{"compound": "Mo/o-Hf₀.₅Zr₀.₅O₂/Mo stack in short circuit ((001)-oriented Pca2_1 film, (110)-oriented metal)", "system": "bcc Mo strained to fit an ordered-alloy film of 8 cation layers, sharp interfaces, single domain, P defined relative to cubic fluorite, additional F incorporated at the top-electrode interface (1/2 per outermost cation)", "method": "PBEsol on r²SCAN+rVV10 geometries", "remark": "not checked against measurements", "difference between the polarities in the two interfaces' mean electron barrier (polarized up minus down) [eV]": 0.22, "energy difference between the polarities (polarized up minus down) [J/m²]": -0.13}